Calculated properties

| Crystal | System | Method | Remark | Result |
|---|---|---|---|---|
| transition state of the gas-phase reaction Hf(CH3O)3Cp + Si(NH2)4 → Hf(NHSi(NH2)3)(CH3O)2Cp + CH3OH | singlet path; second reactant: a molecular model of an amino group; surface modeled: silicon nitride | ωB97X-D3(BJ) | another of the model's groups binds in the highest saddle, which may lie too low | length of the Hf-O bond being cleaved 2.30 angstrom; Mayer bond order of the scissile hafnium–oxygen bond 0.48; length of the H-N bond being cleaved 1.34 angstrom; Mayer bond order of the scissile hydrogen–nitrogen bond 0.35; incipient Hf–N bond distance 2.35 angstrom; MBO of the forming Hf–N bond 0.53 |
| the gas-phase reaction Hf(CH3O)3Cp + Si(OH)2(OSiH3)2 → Hf(OSi(OH)(OSiH3)2)(CH3O)3 + CpH | second reactant: a molecular model of a geminal silanol; surface modeled: silica | ωB97X-D3(BJ) | - | newly formed Hf–O bond distance in product 1 1.98 angstrom; Mayer bond order of the new Hf-O bond in the first product 0.87; q_Hf (Hirshfeld, product 1) 0.88 e; H-C distance (new bond, second product) 1.11 angstrom; MBO of the newly formed H–C bond in product 2 0.92 |
| gas-phase reaction HfCpCl3 + Si(OH)(OSiH3)3 → HfCp(OH)Cl2 + SiCl(OSiH3)3 | second reactant: a molecular model of a lone silanol; surface modeled: silica | ωB97X-D3(BJ) | - | newly formed Hf–O bond distance in product 1 1.91 angstrom; Mayer bond order of the new Hf-O bond in the first product 1.13; q_Hf (Hirshfeld, product 1) 0.62 e; Si-Cl distance (new bond, second product) 2.06 angstrom; MBO of the newly formed Si–Cl bond in product 2 1.12; Hirshfeld partial charge on Si at the reaction center of the second product 0.57 e |
| the second transition state in the aqueous cleavage of the Hf-O bond of Hf(OH)3-OZr(OH)3 (a cluster model of doped or mixed HfO2) by HF2⁻ | 3 further explicit waters, etchant at 1 mol/L, a path on which the metal first binds the new group; at this point: Hf-F forms and H transfer | B3LYP-D4/C-PCM | - | interatomic distance r(Hf-O) for the bond to the departing group 1.976 angstrom; imaginary frequency (absolute value) 74 cm^-1; Hf···F distance for the bond being formed 3.343 angstrom; forming bond–leaving group bond angle 67 deg |